[r2SCAN+rVV10] β-phase PbF2(111), top Pb atom (originally bonded to 7 F) carrying 1 py (py = pyridine), 1.35 nm^2 surface supercell: Bader charge of the Pb atom = 1.59 e, total Bader charge on the ligands = 0.06 e, Δz of the Pb atom (positive outward) = 0.03 Å, shortest bond length between the Pb atom and the surface = 2.46 Å, number of bonds still linking the Pb atom to the surface = 4
[r2SCAN+rVV10] ordered Mg0.5Zn0.5Se (#115), lead replacing zinc, chemically ordered alloy: net atomic charge of Pb from Bader analysis, defect charge state +2 = 1.04 e, net atomic charge of Pb from Bader analysis, defect charge state +1 = 0.95 e, net atomic charge of Pb from Bader analysis, defect charge state 0 = 0.90 e
[DFT-r2SCAN] ferroelectric lithium niobate (#161), lead replacing lithium: net atomic charge of Pb from Bader analysis, defect charge state +3 = 2.18 e, net atomic charge of Pb from Bader analysis, defect charge state +1 = 1.42 e